Simulation summary

LaC2IO6 [C2/c], calculated at 300 K; r²SCAN; phonon thermal conductivity 3.7 W/m-K; isotopically pure lattice thermal conductivity 3.7 W/m-K; phonon thermal conductivity for a grain size of 100 nm 2.9 W/m-K; lattice thermal diffusivity (D_lat) 2.1 mm²/s; heat-capacity-weighted anharmonic phonon linewidth as a percentage of frequency 2.1